Compound & System & Theory & Remark & Infrared intensity per cell for polarization perpendicular to the surface [km/mol] \\
\hline
silicon (001) (clean, 2x1 reconstruction) & band of the Ge-H stretch of GeH bonded to three Si (one mode per cell) at the reacting site after the step SnH4(g) → SnH3* + H* (at neighbouring atoms of two dimers in one row (bare Ge and bare Ge)), cell covering 2.4 square nanometres & r2SCAN+rVV10 & not checked against measurements; the product may have lower forms & 18 \\